At the rev-vdW-DF2//r2SCAN+rVV10 level, the reaction Ge2H6(g) → GeH3* + GeH3* (dissociative adsorption) at the two atoms of one dimer (bare Si and bare Si) on Si(001) 2×1 surface, H-terminated away from the reaction site, with one As atom immediately beneath the site (2.36 nm² simulation cell) (remark: not checked against measurements) shows an energy of adsorption before reaction, with negative values for bound states of -0.42 eV and a reaction energy relative to the separated reactants of -1.68 eV.
At the rev-vdW-DF2//r2SCAN+rVV10 level, the etch step (*Si)2(*SiF)SnF + HF(g) → (*Si)2SnF2 + *SiHF (HF breaking the Sn-Si dimer bond; Sn in place of the reacting Si atom) on (2×1)-reconstructed Si(100) surface with each dimer atom capped by a single F (lateral cell size: 1.18 nm²) (remark: not checked against measurements) shows an energy change on adsorption of the intact reactant (negative if bound) of -0.29 eV and a reaction energy from separated reactants to product of -0.52 eV.
According to HSE06-D3(BJ)//r2SCAN+rVV10, the reaction O-Si(SiCl3)Cl2* + H2O → O-Si(SiCl3)Cl(OH)* + HCl (co-reactant's ligand exchange; following O-H* + Si2Cl6 → O-Si(SiCl3)Cl2* + HCl; the grafted Si is bonded to one O of the surface; SiCl3 = trichlorosilyl) on α-cristobalite SiO2(101) with 4.9 single silanols per nm² (1.63 nm² cell) (remark: not checked against measurements) has an energy of adsorption before reaction, with negative values for bound states of -0.59 eV, a reaction energy ΔE, separated reactants → separated products of -0.22 eV, an energy of reaction from isolated reactants to adsorbed products, before any product desorbs of -0.63 eV and a desorption energy of the gas-phase product of 0.42 eV.
At the r2SCAN+rVV10 level, the reaction GeH4(g) → GeH3* + H* (dissociative adsorption) at two bonded surface atoms (bare Ge and bare Ge) on otherwise H-terminated Ge(110) (1.36 nm² simulation cell) (remark: not checked against measurements) shows an energy of adsorption before reaction, with negative values for bound states of -0.32 eV and a reaction energy relative to the separated reactants of -1.76 eV.
According to HSE06-D3(BJ)//r2SCAN+rVV10 with a CCSD(T) cluster correction, the reaction N-SiH2Cl* + NH2 → N-SiHCl* + NH3 (hydrogen abstraction by a radical; following N-H* + SiH2Cl2 → N-SiH2Cl* + HCl; the grafted Si is bonded to one NH of the surface) on β-Si3N4(0001) with 6.0 NH2 and 6.0 NH per nm² (1.50 nm² cell) (remark: not checked against measurements; no other adsorption site was searched) has an energy change on reactant adsorption (adsorbed minus separated) of -0.20 eV.
At the RPBE//r2SCAN+rVV10 level, the reaction SiH4(g) → SiH3* + H* (dissociative adsorption; SiH3 goes to the P atom and H to the Ge atom) at the two atoms of one dimer (bare Ge and bare P) on 2×1 reconstruction of the clean Ge(001) surface (2.56 nm² simulation cell) (remark: not checked against measurements) shows an energy of adsorption before reaction, with negative values for bound states of 0.12 eV and a reaction energy relative to the separated reactants of -0.75 eV.
At the HSE06-D3(BJ)//r2SCAN+rVV10 level, the etch step F2(g) → F (on a further Ge) + F (on the site's own Ge), with none of the surface's bonds parted (the first reaction of F2 near the Ge-Si dimer bond of (*Ge)2(*SiF)GeF) on Si0.5Ge0.5(100) 2×1 with a single F bonded to each dimer atom (in-plane supercell area: 1.22 nm2) (remark: not checked against measurements; one random arrangement of the alloy) shows an energy of adsorption before the reaction step (negative if bound) of 0.00 eV.
At the HSE06-D3(BJ)//r2SCAN+rVV10 level, the etch step *Hf + *OH + HI(g) → *Hf-I + H2O(g) (HI turning OH into H2O) on hydroxylated monoclinic HfO2(001), with 7.6 bridging OH per nm² (1.06 nm² cell) (remark: not checked against measurements) shows an energy of adsorption before the reaction step (negative if bound) of -0.56 eV, an overall reaction energy, separated reactants to separated products of -0.03 eV, an energy of reaction from the isolated reactants to the adsorbed products, without desorption of -1.16 eV and a desorption energy of the volatile product of 1.14 eV.
According to HSE06-D3(BJ)//r2SCAN+rVV10, the reaction Ge2H6(g) + H* → GeH3* + GeH4(g) (exchange with a surface group; the molecule's Ge atom gives one of its own H atoms to the leaving group, and takes the surface's) at a surface Si atom on H-covered Si0.75Ge0.25(001)-2×1, strained to the lattice of Si (−1.0%) (2.36 nm² cell) (remark: not checked against measurements; one random arrangement of the alloy) has an energy of adsorption before reaction, with negative values for bound states of -0.56 eV, a reaction energy ΔE, separated reactants → separated products of -0.27 eV, an energy of reaction from isolated reactants to adsorbed products, before any product desorbs of -0.50 eV and a desorption energy of the gas-phase product of 0.23 eV.
According to HSE06-D3(BJ)//r2SCAN+rVV10, the ligand transfer F* + AlCl3 → Cl* + AlFCl2, which hands Cl to a top Al atom (originally bonded to 5 F) on α-AlF3(01-12) at its fivefold-coordinated site (in-plane supercell area: 1.92 nm2) (remark: not checked against measurements) has an energy of adsorption before the reaction step (negative if bound) of -2.70 eV.
According to RPBE//r2SCAN+rVV10, the reaction MoO2Cl2 → MoO2Cl* + Cl* (dissociative adsorption) on bare anatase TiO2(101) (1.16 nm² cell) (remark: not checked against measurements) has an energy of adsorption before reaction, with negative values for bound states of 0.19 eV and a reaction energy relative to the separated reactants of -0.05 eV.
At the r2SCAN+rVV10 level, the reaction O-H* + Hf(NEt2)4 → O-Hf(NEt2)3* + HNEt2 (first ligand exchange) on OH-terminated α-Al2O3(0001) with a bridging-OH coverage of 15.3 per nm² (1.37 nm² simulation cell) (remark: not checked against measurements) shows an energy of adsorption before reaction, with negative values for bound states of -1.21 eV, an overall reaction energy at the best site found, separated reactants to separated products of -1.99 eV and an energy of reaction from isolated reactants to adsorbed products, before any product desorbs of -0.52 eV.
According to RPBE//r2SCAN+rVV10, the reaction Al(CH3)3(g) → Al(CH3)2* + CH3* (dissociative adsorption; Al(CH3)2 goes to the N atom and CH3 to the Ga atom) at two top atoms that surface each other across a trough (bare Ga and bare N) on clean GaN(10-10) (1.32 nm² cell) (remark: not checked against measurements) has an energy of adsorption before reaction, with negative values for bound states of -0.62 eV and a reaction energy relative to the separated reactants of -1.12 eV.
At the HSE06-D3(BJ)//r2SCAN+rVV10 level, the reaction SiH4(g) → SiH3* + H* (dissociative adsorption) at the two atoms of one dimer (bare Si and bare Si) on clean Si(001)-2×1 with a single P atom immediately beneath the site (2.36 nm² simulation cell) (remark: not checked against measurements; its electronic state is in doubt) shows an energy of adsorption before reaction, with negative values for bound states of -0.50 eV and a reaction energy relative to the separated reactants of -2.43 eV.